First-principles data

- α-quartz SiO2(0001) with 9.7 geminal silanols per nm², then modified (OH replaced by F: 6.3 per nm²), recoil ejection of SiF2 from the surface, recoil: 17.77 eV to whole SiF<sub>2</sub>, direction: outward normal, Si-O bonds to surface: 2, depth of group's Si below highest atom: 1.28 Å, cell: 1.44 nm², temperature: 0 K, one trajectory: r2SCAN molecular dynamics (remark: may be off, as the trajectory didn't conserve energy well) potential energy change at 278.23 fs 11.26 eV, potential energy change at 344.23 fs 12.55 eV
- the transition state of the gas-phase protolysis SiH(CH3)3 + HCl → SiHCl(CH3)2 + CH4, singlet path: ωB97X-D3(BJ) magnitude of the imaginary vibrational frequency 451 cm-1, additional inter-reactant Si–H bond distance 1.83 Å, Mayer bond order (MBO) of the additional Si–H bond linking the reactants 0.17, Σq_Hirshfeld (atoms of reactant 1) 0.31 e
- borophosphosilicate glass with three B and two P to 14 Si (modelled as Si28B6P4O75), reaction B-O + NH3 → B-NH2 + H-O of one molecule with one B-O bond, at one 1.35 Å bond picked as typical, with the attacked B bonded to 3 O, and the leaving O to 1 B and 1 Si at an angle of 149° to the bond, before the molecule comes: r2SCAN+rVV10 (remark: the glass is a bond-switching model) atoms-in-molecules (AIM) charge on the B undergoing attack 2.44 e, net Bader charge on the departing O -1.63 e
- gas-phase dissociation Sb(vinyl)Cl2 → Sb(vinyl)Cl + Cl: ωB97M-V//ωB97X-D3(BJ) (remark: not checked against measurements) BDE at 0 K 3.35 eV
- 3C-Ag, substitutional Nb impurity: DFT-r2SCAN (remark: the same calculation in PBEsol missed its lab check) relaxation volume 2.2 Å³, biaxial strain coefficient of the formation energy, (111) plane, tensile strain positive -15 meV/%, strain derivative of the defect formation energy under uniaxial tension along [100] -2 meV/%
- gaseous Co(O)H2, name: dihydridooxocobalt: CCSD(T)//ωB97X-D3(BJ) (remark: not checked against measurements; a large triples correction; spin-contaminated; a species has a lower, rearranged form; the neutral has a lower form) adiabatic ionisation potential (AIP) for forming the rearranged cation 4.85 eV
- H/Ir(111) with 15.7 H atoms nm⁻² adsorbed on the originally clean surface, surface area of 0.76 nm² per cell: r2SCAN+rVV10 initial-state mean Bader charge of the surface iridium atoms that go on to bond 2 added H -0.07 e, mean Bader charge of surface Ir bonded to 2 added H, after modification 0.06 e, mean Ir–Ir back-bond length before modification, for back bonds that stay intact, surface Ir bonded to 2 of the added H 2.699 Å, average length of the unbroken Ir–Ir back bonds after surface modification, for surface Ir atoms with 2 added H attached 2.714 Å
- ZrO<sub>2</sub> in the tetragonal P42/nmc structure with Sm replacing 18.8% of the cations, charge-balanced by vacancies on 4.69% of the O sites, zero pressure, one Zr<sub>26</sub>Sm<sub>6</sub>O<sub>61</sub> SQS: DFT-HSE06 (remark: not checked against measurements; the tetragonal cell is distorted, and is tetragonal only on average; nearer to cubic than to tetragonal) shortest cell edge in the pseudocubic setting 5.169 Å, intermediate-length cell edge in the pseudocubic setting 5.176 Å, longest pseudocubic lattice parameter 5.182 Å